Computed values

Sn2P2Se6 [P21/c]
functional: r2SCAN0
calculated band gap: 2.79 eV
experiment: band gap = 1.73 eV (single crystal)

thortveitite-type manganese pyrophosphate [C2/m]
functional: LDA
formation energy: -2.15 eV/atom